DFT results

adsorbate-free Cu(111), surface Cu atom (bonded to 9 Cu, and to Cl of the adsorbate; level with the adsorbate-free surface's top heavy atom; one of 3 alike) beside reacted SiCl2 (split into ClSi (on Cu) and Cl (on Cu)), coverage 1.14 per nm² by r²SCAN ΔSCF on r²SCAN+rVV10 geometries (remark: its lab check passed, but had no case like this; other products may be lower) → core-level Cu 2p3/2 binding energy (from the Fermi level, calibrated to one measured line) 932.56 eV, core-level Cu 2p3/2 binding-energy shift (relative to the substrate's own line) -0.24 eV, initial-state part of the Cu 2p3/2 shift (relative to the substrate's own line) -0.34 eV, final-state (screening) part of the Cu 2p3/2 shift (relative to the substrate's own line) 0.10 eV